Computed values

## β-Si3N4 (space group P63/m), O on N's site next to interstitial O, charge -1, Cs symmetry, atom: the defect's O with the longer distance to its nearest Si, with 2 Si as neighbours
RPBE at r2SCAN's lattice results
remark: the structure may be metastable in r2SCAN
Einstein wavenumber ν̃_E in the stiffest direction with the remaining atoms held fixed: 851 cm^-1

## Al(111)-supported Ag6 cluster, lowest heaped or upright form
r2SCAN+rVV10 results
minimum Ag–Ag distance within the cluster: 2.69 angstrom
nearest-neighbor distance to a surface Al atom: 2.58 angstrom
Σm_Hirshfeld over the cluster atoms (spin only): 0.0 μ_B
E$_{adh}$ (vs. isolated cluster at its as-adsorbed geometry, positive if bound): 7.41 eV

## p(2×1)-O/Mo(110) (0.5 ML, threefold hollow), surface Mo atom (bonded to 10 Mo, and to F of the adsorbate; 1.1 Å below the adsorbate-free surface's top heavy atom) beside reacted MoF6 (split into F4Mo (on Mo and O) and 2 × F (on Mo)), coverage 0.89 per nm²
RPBE ΔSCF on r2SCAN+rVV10 geometries results
remark: its lab check passed, but had no case like this; other products may be lower
binding energy E$_b$ of the molybdenum 3d5/2 level with respect to the Fermi energy after calibration to one experimental line: 228.04 eV
Mo 3d5/2 BE shift from the substrate signal: 0.14 eV

## amorphous SiO$_2$ with 4.1 OH/nm², reaction [C4H7O2]* + Ru(EtCp)2 → EtCp* + [C4H7O2]Ru(EtCp) (Ru(EtCp)2 = bis(ethylcyclopentadienyl)ruthenium) at a full inhibitor layer of butanoic acid (bound by nPrCOOH + OH* → C4H7O2* + H2O; 3.4 per nm²), less one molecule per cell,, 1.45 nm² cell, gas at 10 Pa
transition-state theory on HSE06-D3(BJ)//r2SCAN+rVV10 results
remark: not checked against measurements; from a constrained structure, not a true saddle; one patch of a glass that a learned potential made; the slab has a lower form; with estimated vibrations
lg(k/s⁻¹) for the reaction starting from the adsorbed state, 250 °C: -30.6

## amorphous In-Ga-Zn oxide (In:Ga:Zn = 1:4:1), O atom (bonded to 3 Ga; 3.80 Å from the defect) at an O vacancy (charge +2; the missing O was bonded to 1 In and 2 Ga; nearest metals Ga at 1.7 Å, Ga at 2.1 Å, In at 2.8 Å, Zn at 3.0 Å and Ga at 3.4 Å)
r²SCAN results
remark: such values missed their lab check; a learned potential made the glass
nuclear quadrupole coupling constant C_Q of ¹⁷O: 6.45 MHz
electric-field-gradient (EFG) asymmetry η: 0.31

## gaseous InH2F, name: fluorodihydridoindium
ωB97X-D3(BJ) results
harmonic vibrational wavenumber (mode 1 of 6, in increasing order): 416 cm^-1
harmonic vibrational wavenumber (mode 2 of 6, in increasing order): 551 cm^-1
harmonic vibrational wavenumber (mode 3 of 6, in increasing order): 566 cm^-1
harmonic vibrational wavenumber (mode 4 of 6, in increasing order): 611 cm^-1
harmonic vibrational wavenumber (mode 5 of 6, in increasing order): 1925 cm^-1
harmonic vibrational wavenumber (mode 6 of 6, in increasing order): 1926 cm^-1

## CHCHCHCHC on Al-terminated γ-TiAl(110)
rev-vdW-DF2 results
shortest C–Ti bond length between adsorbate and surface: 2.08 angstrom
shortest C–Al bond length between adsorbate and surface: 2.09 angstrom
shortest H–Ti bond length between adsorbate and surface: 1.90 angstrom
maximum C-C bond length within the adsorbate: 1.45 angstrom
longest intra-adsorbate C-H bond length: 1.16 angstrom

## gas-phase reaction SeMe(hmds) → SeMe + hmds, hmds: bis(trimethylsilyl)amido
PBE0-D3(BJ) results
remark: not checked against measurements
enthalpy of bond dissociation at 298 K: 254.0 kJ/mol
reaction entropy ΔS$_r$ (298 K, 1 bar): 198 J/(mol K)

## formation of adsorbed 1,5-cyclooctadiene and O* from cyclo[CH(O)CH$_2$CH$_2$CHCHCH$_2$CH$_2$CH]* on Ir(111), cod: 1,5-cyclooctadiene
rev-vdW-DF2 results
remark: this method missed its lab check
activation barrier relative to the adsorbed reactant: 0.99 eV

## iridium germanide IrGe (space group Pnma), r2SCAN structure, axes b < a < c
r2SCAN + spin-orbit coupling + Boltzmann transport with a constant mean free path results
remark: the same calculation in r2SCAN missed its lab check; so anisotropic that a polycrystal's value can lie far from the mean
ordinary R$_H$ at 295 K (H ∥ a, low-field limit, negative if electron-like): 1.51 ×10⁻¹⁰ m³/C
ordinary Hall effect (OHE) coefficient in a weak b-axis magnetic field at 295 K (negative for electrons): 2.31 ×10⁻¹⁰ m³/C
low-field ordinary Hall coeff. (295 K, B ∥ c, n-type negative): 1.95 ×10⁻¹⁰ m³/C
ordinary Hall effect (OHE) coefficient averaged over orientations at 295 K (weak field, negative for electrons): 1.92 ×10⁻¹⁰ m³/C

## amorphous Ga2O3, O atom (bonded to 3 Ga at 1.79 to 1.93 Å), defect-free, quenched sample 2
LAK on r2SCAN geometries results
remark: such values missed their lab check; a learned potential made the glass
nuclear quadrupole coupling constant C_Q of ¹⁷O: 3.91 MHz

## reduced-density amorphous InGaZnO$_4$ (ρ = 5.53 g cm⁻³), Ga atom (with a share of the trapped electrons; neighbours O at 1.88, 1.91 and 1.93 Å; nearest metal In at 2.62 Å; 3.0 Å from the defect) at interstitial H (charge -1; as a hydroxyl; nearest metals Ga at 2.6 Å, Ga at 2.7 Å, Zn at 2.8 Å, In at 2.9 Å and In at 3.0 Å)
r²SCAN results
remark: such values missed their lab check; a learned potential made the glass; metals trap two of the electrons, and in HSE06 such forms are almost never as stable as charge +1; includes a lasting rearrangement of the glass
⁷¹Ga quadrupole coupling constant (C_Q): 25.5 MHz
electric-field-gradient (EFG) asymmetry η: 0.29

## GaCl on the bare copper (111) surface, coverage 1.14 per nm², intact
RPBE results
shortest bond from adsorbate Ga to surface Cu: 2.47 angstrom

## the first transition state in the aqueous cleavage of the Si-O bond of Si(OH)3-OH by HF2⁻ with NH4⁺, 3 further explicit waters, etchant at 1 mol/L, its parts already together, associative path; at this point: Si-F forms and H transfer
ωB97M-V/SMD//B3LYP-D4 results
Wiberg bond index of the Si–O bond to the leaving group: 0.71
partial charge on the central Si from IAO population analysis: 1.92 e
IAO partial charge of the leaving oxygen atom: -0.90 e
Wiberg bond index (WBI) for the incipient Si–F bond: 0.21

## clean (110) surface of tungsten, inhibitor layer of butanoic acid (bound by nPrCOOH → C4H7O* + O* + ½ H2), 1.48 nm² cell
r2SCAN+rVV10 results
remark: this method missed its lab check on layers' densities and losses; the first product reacted further
differential adsorption reaction energy per molecule, 4 → 4.7 molecules/nm² (negative = exothermic): -1.91 eV

## fourth transition state in the aqueous cleavage of the Si-N bond of SiF2-NH in the ring SiF2NH(SiH2NH)2 (a cluster model of silicon nitride) by F⁻, 3 further explicit waters, etchant at 1 mol/L, associative path; at this point: Si-N breaks
B3LYP-D4/C-PCM results
distance between the central Si and the leaving N: 2.685 angstrom
unsigned wavenumber of the imaginary mode: 46 cm^-1